S₂Se₄SnZr₂ (No. 156); r2SCAN+D3(BJ); hole effective mass (harmonic mean over directions): 0.297 m0